Formula & Symmetry & System & Theory & Result & experiment \\
\hline
BaAg$_2$C$_4$ & P6/mmm, No. 191 & - & r2SCAN+rVV10 & density 4.94 g/cm³; energy above competing phases 645 meV/atom; cohesive energy 5.13 eV/atom & - \\
NaCaPt$_2$P$_2$ & Pmc2$_1$, No. 26 & - & r2SCAN meta-GGA & shear modulus 43 GPa; Young's modulus 110 GPa & - \\
Li$_5$(CN$_2$)N & P$\bar{6}$m2, No. 187 & - & r2SCAN meta-GGA & volume 9.7 Å³/atom & - \\
MoPt3 & Pmmm & - & the RPA on formation and cohesion (on PBEsol's orbitals) & formation energy by the RPA -0.29 eV per atom & - \\
Rh$_3$Be$_2$Si & P$\bar{3}$m1, No. 164 & - & r2SCAN meta-GGA & formation energy -0.86 eV/atom & - \\
LuBeGe & P6$_3$/mmc, No. 194 & - & r2SCAN meta-GGA & formation energy -0.68 eV/atom & - \\
rutile-type tungsten dioxide & - & spin polarisation off & DFT (PBE) & formation energy -1.85 eV/atom & WO2 (P21/c): formation enthalpy = -589.9 kJ/mol (298 K) \\
Cu2SnBr2Cl4 & P1 & - & HSE06 hybrid DFT & net magnetic moment 0.00 μB/atom & - \\
Zr6FeGa2 & P-62m & - & r2SCAN meta-GGA & density 6.89 g/cm³; energy above competing phases 40 meV/atom; cohesive energy 5.29 eV/atom; states at Fermi level 0.96 per eV per atom & - \\
ReMnSi & Pnma & - & r2SCAN meta-GGA & density 11.56 g/cm³; cohesive energy 5.35 eV/atom; states at Fermi level 0.504 per eV per atom & - \\
α-sodium ferrite & - & - & r2SCAN+U & bulk modulus 128 GPa; shear modulus 81 GPa; Young's modulus 200 GPa & - \\
K$_2$SnBi & Pbcm, No. 57 & - & r2SCAN+rVV10 & calculated band gap 0.00 eV & - \\